A (100) slab of tetragonal Sr4Ca3Mg (P4/mmm) (terminated by Ca (out of Ca3Mg), with 4 Sr beneath) was studied in DFT-r2SCAN, where its electron work function equals 2.74 eV.
A (10-10) slab of trigonal HfMnSb2 (P-3m1) (Sb-terminated, with HfMn beneath) was studied in DFT-r2SCAN, where its mean in-plane tensile surface stress equals 0.8 N/m.
N on O's site next to a vacancy of Al in rhombohedral LaAlO3 (R-3c) was studied in DFT-HSE06 (remark: N_O–v_Al(+5) may not be converged), where its magnetic moment (q = +5) equals 1 μ_B.
orthorhombic Pd2AuF11 (Ibam) was studied in DFT-HSE06, where its calculated monolayer energy gap equals 2.75 eV.